Computed values

formula	symmetry	system	method	result
rock-salt ZrN	-	Sb_Zr defect, 1 out of 16	AM05	density of states within about 0.4 eV of the Fermi energy 0.305 states/eV per atom
ordered BaSn₀.₇₅Ge₂.₂₅	Cm	-	r2SCAN	isotropic aggregate VS 2.149 km/s; Debye temperature from elastic constants 236.9 K